Computed values

When AlPd6Hf (space group No. 123) is calculated with DFT-PBEsol, the DOS within ~0.4 eV of EF is 0.467 states/eV per atom.
When the (110) surface of In2Ca2Sr2N (space group No. 141) (9.1 Å thin film) is calculated with DFT-HSE06, the DOS within ~0.2 eV of EF is 0.254 states/eV per atom.
We ran DFT-r2SCAN on the (0001) surface of Ta2WCo9 (space group P-3m1) (18.6 Å film) and found that its DOS within ~0.2 eV of EF is 0.949 states/eV per atom.
We ran DFT-PBEsol on neutral antisite ruthenium on the copper sublattice in Cu2RuHf3 (space group No. 123) (supercell of 24 atoms) and found that its DOS within ~0.4 eV of EF is 0.729 states/eV per atom.
When a substitutional gallium impurity at the silicon site (site 2 of 5) in GeSi5 (space group No. 187) (1/40 substitution) is calculated with DFT-HSE06, the calculated energy gap between occupied and unoccupied states is 0.000 eV.
When Ga3Rh4Hf (space group No. 123) is calculated with r²SCAN-L, the DOS within ~0.4 eV of EF is 0.366 states/eV per atom.
We ran DFT-PBEsol on a (110) film of Ti2FeIn (about 8 Å thick (on the ordered crystal's own axes), with Cd for the outermost In) and found that its mean nearest-neighbour distance is 2.530 Å, its thickness d from the bottommost to the topmost atom is 6.338 Å and its distance from a substituent to the closest unsubstituted atom of the slab is 2.932 Å.
We ran DFT-HSE06 on Pd6Ag5Sn (space group P2/m) and found that its DOS within ~0.4 eV of EF is 0.206 states/eV per atom.